Simulation summary

Within r2SCAN on HSE06 geometries, an oxygen vacancy next to a hydrogen interstitial in zircon (ZrSiO4) (charge -2, spin 1/2, about C1 symmetry, nucleus: Zr with 1 H at 2.02 Å and 7 O at 2.11 to 2.33 Å, 3.15 Å from the atom with the most spin) (remark: hardly checked against measurements for such a metal; the orbital term is left out, and may be large; the isotropic part lacks core polarization; in a test radical the isotropic part was over 25% off the all-electron value) is found to have an anisotropic component (A∥ − A_iso)/2 of the ⁹¹Zr hyperfine tensor of -9.17 MHz.
Within B3LYP-D4/C-PCM, the fourth transition state in the aqueous oxidation of the Ge-Si bond of Ge(SiH3)(OH)2-SiH3 (a cluster model of SiGe) by H2O2 (6 further explicit waters, etchant at 1 mol/L, multistep oxidation; at this point: Ge-O forms, O-O breaks and 2 H transfers) is found to have a d(Ge–Si) for the bond to the leaving group of 2.838 Å, a magnitude of the imaginary wavenumber of 153 1/cm, a length of the forming Ge–O bond of 2.640 Å and a ∠(forming bond, bond to LG) of 37 degrees.
Within r2SCAN+rVV10, a single In adatom on Si(111), with one Cl on each top Si atom (remark: this method missed its lab check on barriers; may depend on the cell and k-mesh) is found to have a lowest-barrier direction's hop activation energy of 0.125 eV.
the reaction Ta(N(CH3)2)2* → Ta(N(CH3)2)* + N(CH3)2* on Al-terminated Al3Ta(110) precovered with 17.2 Al per nm² (1.4 nm² cell) was studied in RPBE//rev-vdW-DF2 (remark: the surface itself rearranges; an adsorbed state may be short-lived; a lower path, on which other bonds change too, may exist), where its reverse activation barrier from the separately adsorbed products equals 1.00 eV.
the elementary step NH3* → NH2* + H* on the Rh(111) surface precovered by 2.5 Me-amd nm⁻² (1.57 nm² cell, Me-amd: N,N'-dimethylacetamidinate) was studied in r2SCAN+rVV10//rev-vdW-DF2 (remark: not checked against measurements; the slab's lower magnetic state isn't used), where its energy change of the surface reaction, each species adsorbed on its own equals -0.08 eV.
Within DFT-r2SCAN, rhodium impurity at the CSL Σ5 (310)[001] symmetric tilt boundary in fcc copper (solute on the roomiest Cu site, 0.81 nm² of boundary per solute atom) (remark: this method missed its lab check) is found to have a dopant or impurity segregation energy, bulk Cu substitutional site as zero (negative if trapped) of -0.26 eV.
the silylation Ta((CH3)3CN)(N(CH3)2)3 + SiHCl3 → Ta((CH3)3CN)(N(CH3)2)2(SiCl3) + HN(CH3)2 in the gas phase was studied in ωB97X-D3(BJ), where its new Ta–Si bond length in the first product equals 2.58 Å, its MBO of the newly formed Ta–Si bond in product 1 equals 0.85, its Hirshfeld charge of Ta in the first product equals 0.55 e, its length of the newly formed H–N bond in the second product equals 1.01 Å and its H–N Mayer bond order in the second product (new bond) equals 0.98.
Within LAK on r2SCAN geometries, an In atom (bonded to 6 O; to 5 O without the defect; 2.51 Å from the defect) at interstitial H (charge -1; as a hydroxyl; nearest metals In at 2.4 Å, Ga at 2.5 Å, In at 2.5 Å, In at 2.6 Å and Zn at 2.7 Å) in amorphous In-Ga-Zn-O (In:Ga:Zn = 4:1:1) (remark: such values missed their lab check, which had only other elements; a learned potential made the glass; it may ionize in a larger cell; metals trap two of the electrons, and in HSE06 such forms are almost never as stable as charge +1; includes a lasting rearrangement of the glass) is found to have a quadrupole coupling constant C_Q of ¹¹⁵In of -258 MHz.
Within DD-r2SCAN, silicon on the nitrogen site next to a hydrogen interstitial in beta-silicon nitride (P63/m, #176) (at the N site with 3 Si neighbors (average distance 1.73 Å), spin moment 0 μB in the +2 charge state and 1 μB in the +1 charge state, with the +1 charge state in a metastable structure) (remark: one charge is never the lowest (negative U); the pair isn't bound at some charges; such values missed their lab check) is found to have a PL band width W(0 K) for electron capture by the +2 state of 0.54 eV and a PL FWHM (0 K, hole capture, initial charge +1) of 0.63 eV.
Within DFT-r2SCAN, CdS (F-43m) (in shear on (111) along [1-10], other stresses relaxed) (remark: this method missed its lab check) is found to have a τ_ideal (true shear stress, first peak) of 2.29 GPa and a ratio of ideal shear strength to shear modulus of 0.193.
4H-SiC:V (P63mc, [V] = 1.3×10²¹ cm⁻³, 2.78% of Si sites) (periodically repeated neutral dopants, k site coordinated by 4 C, r2SCAN lattice constants of the pristine host, site symmetry m, no SOC) was studied in DFT-r2SCAN (remark: not checked against measurements; another form is close in energy, and other methods may prefer it; one dopant per cell can't show mixed charge states), where its ratio of free-carrier concentration in the host bands to dopant concentration equals 0.00.
Within DFT-r2SCAN, substitutional carbon next to substitutional nitrogen in diamond-cubic germanium (at the measured lattice, charge 0, C3v symmetry, atom: the defect's N, with 3 Ge as neighbours) (remark: the cell may be too small) is found to have a highest local vibrational mode (LVM) frequency with only this atom allowed to move of 538 1/cm, an Einstein wavenumber along the intermediate principal axis (all other atoms fixed) of 537 1/cm and an Einstein wavenumber along the softest principal axis (all other atoms fixed) of 246 1/cm.
Hafnium on the silicon site in 3C-silicon carbide (F-43m, #216) (zero net charge) was studied in PBEsol (partly with r2SCAN force constants) + T-matrix (remark: not checked against measurements; from a small supercell, whose images affect the defect strongly), where its lowest resonant phonon-scattering frequency, sharp or broad, from the scattering phase shifts equals 3.5 THz.
Within ωB97M-V/SMD//B3LYP-D4, the aqueous cleavage of the Si-O bond of Si(OSiH3)3-OSiH3 (a cluster model of SiO2) by H2F3⁻ (3 further explicit waters, etchant at 1 mol/L, associative path) (remark: this method missed its lab check) is found to have a Gibbs free energy of association of the separated reactants into the reactant complex at 25 °C of 34.2 kJ mol⁻¹, a free energy of the Si–F bond-forming transition state TS1 relative to the isolated reactants at 25 °C of 49.6 kJ mol⁻¹, a G_rel of the 1st intermediate (adduct, T = 25 °C, referenced to separated reactants) of 36.3 kJ mol⁻¹, a relative Gibbs energy of TS2 (hydrogen transfer, 25 °C, separated reactants as zero) of 49.4 kJ mol⁻¹, a Gibbs free energy change from the separated reactants to the second intermediate, an adduct, at 25 °C of 45.3 kJ mol⁻¹ and a ΔG(separated reactants → Si-O cleavage TS3) at 25 °C of 51.3 kJ mol⁻¹.
O interstitial near the Si(001) interface with HfO2 (0.6 Å into the Si from interface 2, the lower (001) face of Si against HfO2, bonded to 2 Si at charge +2, bonded to 2 Si at charge 0, Fermi level at the VBM of Si, against O2 molecules) was studied in HISS (remark: one site in one model; not checked against measurements), where its defect formation energy E_f for q = +2 equals -5.37 eV, its defect formation energy E_f for q = +1 equals -4.13 eV and its defect formation energy E_f for q = 0 equals -4.25 eV.
Within PBE0-D3(BJ)/SMD//B3LYP-D4, the aqueous-phase reaction of OH⁻ with SiF3-SiH2SiH3 (Si cluster model) that breaks the Si-Si bond (3 additional explicit water molecules, 1 M etchant, associative mechanism) (remark: this method missed its lab check) is found to have a Gibbs free energy of association of the separated reactants into the reactant complex at 25 °C of 40.5 kJ mol⁻¹, a G_rel of the 1st intermediate (adduct, T = 25 °C, referenced to separated reactants) of 14.5 kJ mol⁻¹, a Gibbs free energy change from the separated reactants to the second intermediate, an adduct, at 25 °C of -65.8 kJ mol⁻¹, a relative free energy of TS3 with respect to the isolated reactants (Si-Si bond scission, at 25 °C) of -3.4 kJ mol⁻¹, a free energy of the third intermediate, with the bond cleaved and a new group attached to the centre, with respect to the isolated reactants at 25 °C of -21.8 kJ mol⁻¹ and a ΔG_TS4 relative to the sum of the isolated reactants (transfer of 2 H, T = 25 °C) of -19.4 kJ mol⁻¹.
Within DFT-HSE06, palladium on the hafnium site in monoclinic hafnium oxide (P21/c, #14) (charge +2, spin 1, about C1 symmetry, nucleus: Hf with 7 O at 2.02 to 2.28 Å, 4.11 Å from the atom with the most spin) (remark: hardly checked against measurements for such a metal; the isotropic part lacks core polarization) is found to have a ¹⁷⁷Hf Fermi contact hyperfine interaction of -9.47 MHz and a ¹⁷⁷Hf anisotropic hyperfine parameter b (A∥ = a + 2b) of -0.31 MHz.
Within ωB97M-V/SMD//B3LYP-D4, the second transition state in the aqueous oxidation of the Ge-Si bond of Ge(SiH3)2(OH)-SiH3 (a cluster model of SiGe) by H2O2 with HCl (3 further explicit waters, etchant at 1 mol/L, its parts already together, multistep oxidation; at this point: Ge-Si breaks) is found to have a Wiberg index of the scissile Ge–Si bond to the leaving group of 0.60, a charge of the central Ge in Knizia's intrinsic atomic orbital scheme of 0.08 e and an intrinsic atomic orbital (IAO) charge of the departing silicon of 0.78 e.
a free-standing (01-11) film of 6 cation layers cut from hexagonal (P-3m1) La2O3 (indexed on a 3.9 × 3.9 × 6.1 Å cell, 2×1 cell, with 1 × (3 O replaced by 2 N) on each face per 55 Å² cell) was studied in r2SCAN+rVV10 (remark: not checked against measurements; the k-mesh can miss a band edge), where its energy from the valence band maximum to the vacuum level (average of both surfaces) equals 3.47 eV, its electron affinity averaged over both surfaces equals 1.47 eV and its calculated bandgap energy (counting any surface states) equals 2.00 eV.
Within DD-RSH-CAM, Ti on Zn's site in MgZn7Se8 (F-43m) (an ordered alloy, on the 4b site with 4 Se neighbours at a mean 2.47 Å) (remark: a further charge may be stable; this method missed its lab check) is found to have a q_max (stable charge states) of 2 e and a lower end of the stable charge-state range of 0.00 e.
Within DFT-r2SCAN, tetragonal (P42/nmc) ZrO2:La with La at a cation-site fraction of 6.25% and compensating V_O at an O-site fraction of 1.56% (coherent with the (111) plane of the polar phase at 0% biaxial strain, in its own most stable orientation, one SQS supercell (Zr30La2O63)) (remark: the same calculation in r2SCAN+rVV10 missed its lab check) is found to have an energy relative to the polar orthorhombic Pca2_1 film of 4.5 meV per formula unit.
The bound vacancy–sulfur pair in Ru (ruthenium) (P63/mmc, #194) was studied in r2SCAN+rVV10 on rescaled r2SCAN geometries (remark: not checked against measurements; the small cell strains the interstitial, raising its energy), where its log₁₀ cv for 50% S trapping at 100 °C (cv in vacancies per host atom) equals -71.8, its log₁₀ cv for 50% S trapping at 400 °C (cv in vacancies per host atom) equals -40.7 and its log₁₀ cv for 50% S trapping at 800 °C (cv in vacancies per host atom) equals -26.3.
A tungsten interstitial in Ge4Se3S (P-1, #2) (alloy with ordered site occupancies) was studied in DD-RSH-CAM (remark: a lower state may be missing; a charge may not be stable; unreliable, as a larger cell changes the relaxation energy greatly; this method missed its lab check on levels), where its lattice reorganization energy λ (e⁻ capture, initial q = +1) equals 0.22 eV and its mean phonon energy Eph for capture of an electron by the +1 charge state equals 29 meV.
Within transition-state theory with Eckart tunneling on ωB97M-V//ωB97X-D3(BJ), the homogeneous gas-phase silylation step Ti(CH3)Cl3 + SiHCl3 → Ti(SiCl3)Cl3 + CH4 (remark: not checked against measurements) is found to have a log10 of the ratio of reaction rate to collision rate at 100 °C in the high-pressure limit of -23.6, a log10 of the ratio of reaction rate to collision rate at 200 °C in the high-pressure limit of -19.9, a log10 of the ratio of reaction rate to collision rate at 300 °C in the high-pressure limit of -17.6 and a log10 of the ratio of reaction rate to collision rate at 400 °C in the high-pressure limit of -15.9.
Within RPBE//rev-vdW-DF2, Ir(100) with adsorbed cyclo-C(CH3)CH2CH2CHCH (remark: the same calculation in rev-vdW-DF2 missed its lab check) is found to have a ΔEf [CH4(g)/H2(g) reference] of 5.95 eV.
A C atom (bonded to H and 2 C) of intact adsorbed Ru(EtCp)2 on clean NiSi(010) (Pnma setting, b the shortest axis) (θ = 0.44 nm⁻²) was studied in PBEsol ΔSCF on r2SCAN+rVV10 geometries (remark: its lab check passed, but had no case like this; the thin slab distorts; the surface is metastable, as it has a lower form; partly dissociated, with a bond stretched by over 18%), where its C 1s core-level binding energy (CLBE, Fermi-level reference, aligned to one measured peak) equals 284.03 eV.
Within DD-r2SCAN, molybdenum on the titanium site in rutile titanium dioxide (P42/mnm, #136) (spin-polarized, total moment 2 μB at charge state 0 and 3 μB at charge state -1, not the lowest-energy structure but a metastable one at charge state 0) (remark: depends on the cell's size; such values missed their lab check) is found to have a relaxation energy in charge state 0, from the equilibrium geometry of charge state -1 of 0.73 eV, a mean number of phonons emitted (Huang–Rhys factor) on relaxing in charge state 0 from the charge -1 geometry of 16, an effective phonon energy ħΩ in charge state 0, along the 0/-1 configuration coordinate of 35 meV, a relaxation energy in charge state -1, from the equilibrium geometry of charge state 0 of 0.64 eV, a mean number of phonons emitted (Huang–Rhys factor) on relaxing in charge state -1 from the charge 0 geometry of 15 and an effective phonon energy ħΩ in charge state -1, along the 0/-1 configuration coordinate of 32 meV.
a shorted MIM structure with nickel-terminated NiAl(001) plates and a (001)-oriented P4mm PbZr0.5Ti0.5O3 insulator (16 cation planes thick, ending in (Zr,Ti)O2 below and PbO above, ordered alloy, CsCl-type NiAl strained to fit the film, abrupt single-domain model) was studied in r2SCAN+rVV10 (remark: not checked against measurements; carriers spilled into the film in r2SCAN+rVV10, so barriers and fields reflect a pinned band edge, not the interface; such voltages were far off in lab checks, mostly with the wrong sign), where its Vbi at D = 0 (top electron barrier minus bottom) equals 0.66 V.
An O atom (of a hydroxyl; neighbours In at 2.15 Å (which has 6 O), In at 2.25 Å (6 O), In at 2.27 Å (6 O); H at 0.992 Å; 0.99 Å from the defect) at interstitial H (charge +1; as a hydroxyl; nearest metals In at 2.6 Å, In at 2.6 Å, In at 2.6 Å, In at 2.7 Å and In at 2.8 Å) in In2O3 in the amorphous state (spectral broadening 1 eV, measured ZnO peak used as the energy calibration standard) was studied in r2SCAN with half a core hole (remark: not checked against measurements; a learned potential made the glass), where its O K-edge XAS peak cross-section (1st of 3 peaks) equals 0.69 Mb, its oxygen K-edge photoabsorption cross section at peak 2 of 3 equals 1.34 Mb and its O K-edge XANES peak cross-section (peak 3 of 3) equals 1.34 Mb.
Gd,F-codoped polar orthorhombic Hf0.5Zr0.5O2 (Pca2₁) with Gd on 12.5% of cation sites and F on 6.25% of anion sites (stress-free, Hf14Zr14Gd4O60F4 SQS supercell, one configuration) was studied in DFT-r2SCAN, where its average low-frequency dielectric constant at constant strain equals 22.9, its εa at fixed strain (static, long axis) equals 20.3, its ε22(0), electronic plus ionic, at fixed strain equals 23.7 and its static relative permittivity εr along the polar c-axis at constant strain equals 24.8.
Within DFT-PBEsol, the band of the O-C stretch of CH2 bonded to C and O (mixed with the skeletal bend at CH2 bonded to C and O; rock of CH2 bonded to C and O; the lower in wavenumber of 2 such; one mode per cell) at the reacting site after the step O-HfCl3* + glycol → O-HfCl2(OCH2CH2OH)* + HCl (earlier: HfCl4 binds at O-H and loses Cl as HCl) on α-cristobalite SiO2(101) surface with 4.9 single silanol groups per nm² (cell covering 1.6 square nanometres) (remark: another conformer than in r2SCAN+rVV10; the product may have lower forms) is found to have a mean length of the bonds involved in the stretch of 1.446 Å.
A Cl atom (bonded to 3 Mo of the surface; one of 3 alike) of reacted NbCl5 (split into Cl2Nb (on Mo) and 3 × Cl (on Mo)) on adsorbate-free Mo (110) facet (θ = 0.89 nm⁻²) was studied in r2SCAN ΔSCF on r2SCAN+rVV10 geometries (remark: not checked against measurements; other products may be lower), where its ΔEB(Cl 2p3/2) + Φ(adsorbate-free surface), relative to the average over 5 Cl bonded to Nb in gaseous NbCl5 equals -1.79 eV, its initial-state part of the Cl 2p3/2 shift (relative to Cl bonded to Nb in gaseous NbCl5, a mean over 5 such atoms, after adding the adsorbate-free surface's work function) equals 0.73 eV and its final-state (screening) part of the Cl 2p3/2 shift (relative to Cl bonded to Nb in gaseous NbCl5, a mean over 5 such atoms, after adding the adsorbate-free surface's work function) equals -2.52 eV.